a-InGaZnO (In:Ga:Zn = 3:2:1), 24 Ga atoms, quenched sample no. 4, free of defects
functional: r2SCAN
remark: not checked against measurements; a learned potential made the glass
mean Ga 1s core-level binding-energy shift in the initial-state approximation for the 14 sites bonded to 4 O, with respect to the mean of all Ga sites: -0.04 eV
mean Ga 1s core-level binding-energy shift in the initial-state approximation for the 10 sites bonded to 5 O, with respect to the mean of all Ga sites: 0.05 eV